DFT results

formula & case & method & remark & net s spin on the atom (in its PAW sphere) [electrons] & net p spin on the atom (in its PAW sphere) [electrons] & net d spin on the atom (in its PAW sphere) [electrons] \\
\hline
non-crystalline InGaZnO$_{4}$ & Ga atom (neighbours O at 1.81, 1.83 and 1.83 Å; nearest metal Zn at 2.54 Å; 2.81 Å from the defect) with the most spin in its sphere at an O vacancy holding one H (charge 0; as H on metal; the missing O was bonded to 1 Ga and 2 Zn; nearest metals Zn at 1.9 Å, Ga at 1.9 Å, Zn at 2.2 Å, Ga at 2.8 Å and Zn at 2.9 Å) & LAK on r²SCAN geometries & a learned potential made the glass; the structure isn't a minimum in HSE06; this form is never the stable one in HSE06 & 0.050 & 0.094 & 0.019 \\